First-principles data

Calculations on rhombohedral Li2TaNbO6 [R3] with r²SCAN yield a distance to the next valence band of 0.00 eV.

With r2SCAN+rVV10, we obtain for Tl2SnAs2S6 [P-3] a distance to the next valence band of 0.00 eV.

With r²SCAN, we obtain for trigonal CaSbAsO6 [P-31c] a distance to the next valence band of 0.00 eV.

With r2SCAN+rVV10, we obtain for tetragonal AuInI4 [I-4] a distance to the next valence band of 0.00 eV.

Calculations on orthorhombic Rb2Se5 [P212121] with r2SCAN+rVV10 yield a distance to the next valence band of 0.00 eV.

With r2SCAN+rVV10, we obtain for Cs3Tl3SrBr8 [R-3m] a distance to the next valence band of 0.02 eV.

Calculations on triclinic ZnSnF4 [P-1] with r²SCAN yield a distance to the next valence band of 1.14 eV.

Calculations on CsTl2NbBr8 [P2/m] with r2SCAN+rVV10 yield a distance to the next valence band of 0.56 eV.